Computed values

When CrCuSe4 [P2/m] is calculated with MACE-MPA-0 (machine-learned potential), the shear modulus (Hill average) is 19.28 GPa, the Young's modulus (Hill average) is 49.28 GPa, the highest zone-centre vibration of the computed cell is 228.4 cm⁻¹, the Poisson's ratio (Hill average) is 0.278, the longitudinal speed of sound in a polycrystal is 3.394 km/s and the transverse speed of sound in a polycrystal is 1.883 km/s.
When Ba<sub>2</sub>HgBiSb [P2<sub>1</sub>/m] is calculated with PET-OMAD-S (machine-learned potential), the shear modulus (Hill average) is 12.01 GPa, the Young's modulus (Hill average) is 31.59 GPa, the highest zone-centre vibration of the computed cell is 113.1 cm⁻¹, the Poisson's ratio (Hill average) is 0.316, the longitudinal speed of sound in a polycrystal is 2.500 km/s and the transverse speed of sound in a polycrystal is 1.297 km/s.
We ran MACE-MPA-0 (machine-learned potential) on Nb<sub>4</sub>Mo<sub>3</sub>Ru [Pmmm] and found that its shear modulus (Hill average) is 93.66 GPa, its Young's modulus (Hill average) is 250.4 GPa, its Poisson's ratio (Hill average) is 0.337, its longitudinal speed of sound in a polycrystal is 6.340 km/s, its transverse speed of sound in a polycrystal is 3.146 km/s and its elastic Debye temperature is 411.4 K.
When BaPtBiO<sub>6</sub> [P312] is calculated with MACE-MPA-0 (machine-learned potential), the shear modulus (Hill average) is 26.91 GPa, the Young's modulus (Hill average) is 71.87 GPa, the elastic constant C11 is 137.3 GPa, the elastic constant C12 is 78.71 GPa, the elastic constant C13 is 41.87 GPa and the elastic constant C33 is 88.42 GPa.
When Ta<sub>2</sub>WN<sub>3</sub> [Amm2] is calculated with SevenNet-0 (machine-learned potential), the shear modulus (Hill average) is 129.8 GPa, the Young's modulus (Hill average) is 344.4 GPa, the Poisson's ratio (Hill average) is 0.327, the longitudinal speed of sound in a polycrystal is 5.794 km/s, the transverse speed of sound in a polycrystal is 2.936 km/s and the elastic Debye temperature is 443.2 K.
We ran PET-OMAD-S (machine-learned potential) on Y<sub>2</sub>VAsO<sub>8</sub> [I-4m2] and found that its shear modulus (Hill average) is 53.41 GPa, its Young's modulus (Hill average) is 141.3 GPa, its elastic constant C11 is 236.1 GPa, its elastic constant C12 is 46.00 GPa, its elastic constant C13 is 87.21 GPa and its elastic constant C33 is 308.2 GPa.
We ran PET-MAD-S 1.6 (machine-learned potential) on RbYSeTe [R3m] and found that its shear modulus (Hill average) is 16.04 GPa, its Young's modulus (Hill average) is 39.46 GPa, its elastic constant C11 is 66.40 GPa, its elastic constant C12 is 16.33 GPa, its elastic constant C13 is 16.59 GPa and its elastic constant C33 is 21.43 GPa.
When Li<sub>4</sub>H<sub>2</sub>O<sub>2</sub>BrCl [Pm] is calculated with PBEsol, the shear modulus (Hill average) is 14.69 GPa, the Young's modulus (Hill average) is 38.68 GPa, the Poisson's ratio (Hill average) is 0.316, the longitudinal speed of sound in a polycrystal is 4.682 km/s and the transverse speed of sound in a polycrystal is 2.426 km/s.
We ran PBEsol on SrSnF<sub>6</sub> [R-3] and found that its shear modulus (Hill average) is 18.16 GPa, its Young's modulus (Hill average) is 47.90 GPa, its elastic constant C11 is 69.47 GPa, its elastic constant C12 is 38.24 GPa and its elastic constant C13 is 18.70 GPa.
We ran r2SCAN on Sr<sub>2</sub>YAlAg<sub>2</sub>Se<sub>6</sub> [Cm] and found that its shear modulus (Hill average) is 25.58 GPa, its Young's modulus (Hill average) is 66.53 GPa, its Poisson's ratio (Hill average) is 0.300, its longitudinal speed of sound in a polycrystal is 4.040 km/s and its transverse speed of sound in a polycrystal is 2.159 km/s.
We ran SevenNet-l3i5 (machine-learned potential) on Y<sub>5</sub>SbAs<sub>4</sub> [Immm] and found that its shear modulus (Hill average) is 36.74 GPa, its Young's modulus (Hill average) is 94.27 GPa, its Poisson's ratio (Hill average) is 0.283, its longitudinal speed of sound in a polycrystal is 4.681 km/s, its transverse speed of sound in a polycrystal is 2.575 km/s and its elastic Debye temperature is 288.6 K.
When Ti<sub>2</sub>Ni<sub>3</sub>Pd<sub>3</sub> [C222] is calculated with PET-OMat-S (machine-learned potential), the shear modulus (Hill average) is 76.28 GPa, the Young's modulus (Hill average) is 201.0 GPa, the highest zone-centre vibration of the computed cell is 256.0 cm⁻¹, the energy of mixing from TiPd3 and TiNi3 in the I4/mmm structure is 33.23 meV/atom, the Poisson's ratio (Hill average) is 0.317 and the longitudinal speed of sound in a polycrystal is 5.607 km/s.
We ran SevenNet-0 (machine-learned potential) on Ag<sub>2</sub>BiAsO<sub>6</sub> [C2] and found that its shear modulus (Hill average) is 14.43 GPa, its Young's modulus (Hill average) is 40.71 GPa, its highest zone-centre vibration of the computed cell is 591.8 cm⁻¹, its Poisson's ratio (Hill average) is 0.411, its longitudinal speed of sound in a polycrystal is 3.763 km/s and its transverse speed of sound in a polycrystal is 1.461 km/s.
We ran EAM (force field) on TiCoAl<sub>5</sub> [P4/mmm] (remark: doubtful: it relaxed to a cell whose proportions differ from the given one's by over 8%) and found that its shear modulus (Hill average) is 21.22 GPa, its Young's modulus (Hill average) is 58.34 GPa, its elastic constant C11 is 102.2 GPa, its elastic constant C12 is 69.88 GPa, its elastic constant C13 is 66.70 GPa and its elastic constant C33 is 89.75 GPa.
When CaGa<sub>3</sub> [Pm-3m] is calculated with MACE-MPA-0 (machine-learned potential), the shear modulus (Hill average) is 26.85 GPa, the Young's modulus (Hill average) is 65.89 GPa, the elastic constant C11 is 68.79 GPa, the elastic constant C12 is 25.91 GPa, the elastic constant C44 is 31.21 GPa and the Poisson's ratio (Hill average) is 0.227.
We ran Stillinger-Weber (force field) on Hg<sub>3</sub>S<sub>2</sub>Se [Cmc2<sub>1</sub>] and found that its shear modulus (Hill average) is 22.27 GPa, its Young's modulus (Hill average) is 59.71 GPa, its Poisson's ratio (Hill average) is 0.340, its longitudinal speed of sound in a polycrystal is 3.412 km/s, its transverse speed of sound in a polycrystal is 1.679 km/s and its elastic Debye temperature is 189.2 K.
We ran PET-OMat-S (machine-learned potential) on MgIn<sub>2</sub>GeN<sub>4</sub> [I-42m] and found that its shear modulus (Hill average) is 66.53 GPa, its Young's modulus (Hill average) is 170.3 GPa, its elastic constant C11 is 190.1 GPa, its elastic constant C12 is 94.13 GPa, its elastic constant C13 is 106.1 GPa and its elastic constant C33 is 170.5 GPa.
When SrMgAg<sub>5</sub> [I-4m2] is calculated with PET-OMAD-S (machine-learned potential), the shear modulus (Hill average) is 27.64 GPa, the Young's modulus (Hill average) is 72.90 GPa, the elastic constant C11 is 106.2 GPa, the elastic constant C12 is 57.46 GPa, the elastic constant C13 is 38.89 GPa and the elastic constant C33 is 120.3 GPa.
We ran PET-OMat-S (machine-learned potential) on TaCoAl<sub>5</sub> [P4/mmm] and found that its shear modulus (Hill average) is 69.10 GPa, its Young's modulus (Hill average) is 173.3 GPa, its elastic constant C11 is 198.7 GPa, its elastic constant C12 is 70.30 GPa, its elastic constant C13 is 73.56 GPa and its elastic constant C33 is 229.0 GPa.
We ran PBEsol on γ-CuBr [F-43m] (at 0.5 GPa) and found that its shear modulus (Hill average) is 12.43 GPa, its Young's modulus (Hill average) is 34.78 GPa, its elastic constant C11 is 66.52 GPa, its elastic constant C12 is 52.93 GPa and its elastic constant C44 is 18.60 GPa. Measurements on CuBr (F-43m) at ambient pressure find a C11 of 43.5 GPa, a C12 of 34.9 GPa and a C44 of 14.7 GPa.
When Ca3La3Rh3PdPt2 [C2] is calculated with PET-OMat-S (machine-learned potential), the shear modulus (Hill average) is 24.85 GPa, the Young's modulus (Hill average) is 66.09 GPa, the highest zone-centre vibration of the computed cell is 186.8 cm⁻¹, the energy of mixing from CaLaRhPt and CaLaRhPd in the Amm2 structure is -1.450 meV/atom, the Poisson's ratio (Hill average) is 0.330 and the longitudinal speed of sound in a polycrystal is 3.538 km/s.
We ran MACE-MPA-0 (machine-learned potential) on LuHfNO<sub>2</sub> [I2<sub>1</sub>2<sub>1</sub>2<sub>1</sub>] and found that its shear modulus (Hill average) is 90.04 GPa, its Young's modulus (Hill average) is 233.7 GPa, its Poisson's ratio (Hill average) is 0.298, its longitudinal speed of sound in a polycrystal is 5.522 km/s, its transverse speed of sound in a polycrystal is 2.962 km/s and its elastic Debye temperature is 419.6 K.
When InGaAlN<sub>3</sub> [Cm] is calculated with PET-OMAD-S+D3(BJ) (machine-learned potential), the shear modulus (Hill average) is 81.04 GPa, the Young's modulus (Hill average) is 210.4 GPa, the Poisson's ratio (Hill average) is 0.298, the Vickers hardness (empirical estimate) is 12.24 GPa, the longitudinal speed of sound in a polycrystal is 6.962 km/s and the transverse speed of sound in a polycrystal is 3.732 km/s.
When TaIrCo [P6<sub>3</sub>/mmc] is calculated with MACE-MPA-0 (machine-learned potential), the shear modulus (Hill average) is 133.1 GPa, the Young's modulus (Hill average) is 350.6 GPa, the elastic constant C11 is 508.1 GPa, the elastic constant C12 is 254.7 GPa, the elastic constant C13 is 188.0 GPa and the elastic constant C33 is 598.8 GPa.